Formula; Symmetry; Method; Mean atomic volume [Å³/atom]
Ti3B2Si; P63/mmc; PBEsol; 13
tetragonal Pb2CuZr; P4/nmm, tetragonal; PBEsol; 21
monoclinic NbTaP2; Pc, monoclinic; PET-OMAD-S (machine-learned potential); 16
trigonal TaHfSSe3; P3m1, trigonal; r2SCAN+rVV10; 23